DFT results

PET-MAD-S 1.6+D3(BJ) (machine-learned potential) run on SnGeTe3S (space group P1) (remark: doubtful: the cell and its end members may not have kept one structure) finished: energy of mixing from SnGeS4 and SnGeTe4 in the I-4 structure = 9.380 meV/atom